Simulation summary

amorphous InGaZnO4, In atom (bonded to 6 O; 3.93 Å from the defect) at interstitial H (charge -1; as H on metal; nearest metals Ga at 1.6 Å, Zn at 1.8 Å, Zn at 2.9 Å, Zn at 3.2 Å and Zn at 3.3 Å)
functional: LAK on r²SCAN geometries
remark: such values missed their lab check, which had only other elements; a learned potential made the glass; the structure isn't a minimum in HSE06; usually not the lowest form at this charge
quadrupole coupling C_Q of ¹¹⁵In: 118 MHz